compound & symmetry & case & functional & remark & result \\
\hline
Na2(NO3)I & P2/c & - & DFT-r2SCAN & - & total magnetic moment per atom 0.00 μ_B/atom \\
GaAs with 1×10¹³ cm⁻³ Ge at +0.6% strain & - & - & VASP (r2SCAN) & - & E$_B$ 24.7 meV; root-mean-square radius 3.82 nm; T$_{freeze}$-out 32.9 K \\
Bi2NF3 & P-4m2 & (110) surface & r2SCAN+rVV10 & perhaps lowered by a distortion & surface energy per unit area 0.31 J m-2 \\
Be$_4$Ni$_5$Pt & P4/nmm, No. 129 & (001) surface plane, non-spin-polarized & DFT-PBE & - & surface energy per unit area 1.50 J m-2 \\
YRh4In4 & R-3m & - & DFT-r2SCAN & - & volumetric mass density 9.45 g/cc; energy relative to the most stable decomposition products 40 meV per atom; E$_{coh}$ per atom 4.54 eV/atom; density of states at the Fermi level 0.56 per eV per atom \\
KCl$_3$ (potassium trichloride) & Pa$\bar{3}$, No. 205 & - & r2SCAN+rVV10 & - & atomic volume 28.1 Å^3/atom \\
Ca$_3$F$_3$N & Pm$\bar{3}$m, No. 221 & - & evGW0 & - & computed energy band gap 4.60 eV \\
Ag$_3$Pd/Ag(111) system at a strain of −1% and a temperature of 30 °C & - & - & RPBE energies in a Boltzmann average over cells with 0 to 3 CO & - & CO surface coverage 0.25 ML \\